First-principles data

Within HSE06 hybrid DFT, a (100)-oriented La2Ni2Ga surface (Cmmm) (5.9 Å thick layer) is found to have a density of states within about 0.2 eV of the Fermi level of 0.674 states/eV per atom.
Within BLYP, NiVO4 (C2/c) is found to have a net magnetic moment of 0.17 μB per atom.
Within HSE06 hybrid DFT, TiTaMoAl (P4mm) is found to have a density of states within about 0.2 eV of the Fermi level of 0.340 states/eV per atom and a mean Fermi velocity of 3.703 10⁵ m/s.
Se on the N site in chalcopyrite-type CuPN2 (on 1 of 20 sublattice sites) was studied in HSE06 hybrid DFT, where its lattice constant a equals 4.562 Å, its lattice constant c equals 7.752 Å, its mean distance from the doped site to its 2 nearest neighbours equals 2.204 Å and its change in volume per atom equals 4.947 %.